We ran PET-OMat-S (machine-learned potential) on Ti$_{12}$Al$_{6}$C$_{5}$N [No. 162] and found that its Voigt–Reuss–Hill shear modulus is 110.5 GPa, its VRH Young's modulus is 260.4 GPa, its maximum phonon frequency at Γ (simulation cell) is 671.5 cm-1, its formation energy referenced to the P63/mmc phases of Ti$_{2}$AlN and Ti$_{2}$AlC is -4.548 meV per atom, its polycrystalline Poisson's ratio ν (Hill average) is 0.179 and its longitudinal sound velocity v$_{l}$ (polycrystalline) is 8.361 km s⁻¹. We ran DFT (PBEsol) on a neutral Nb vacancy (VNb) in Nb$_{3}$C$_{2}$ [No. 167] (C-rich case, periodic cell with 40 atoms) and found that its defect formation enthalpy ΔH$_{f}$ is 3.90 eV.